Calculated properties

[HSE06] rhombohedral GeSb₃ (space group R3̄m, rhombohedral): calculated band gap Eg = 0.0 eV